{"formula": "silicon", "case": "Zn–H defect pair (Zn_{Si}–H_{i}), charge 0, spin 1/2, about C1 symmetry, nucleus: Si with 4 Si at 2.36 to 2.37 Å, 7.77 Å from the atom with the most spin", "xc": "PBEsol on HSE06 geometries", "remark": "probably depends on the cell's size", "site spin magnetisation (Voronoi-cell integration) [electrons]": 0.021}